At the r2SCAN+rVV10 level, K3TaSe2S2 (No. 42) shows a calculated minimum vertical band gap in the presence of SOC of 2.53 eV.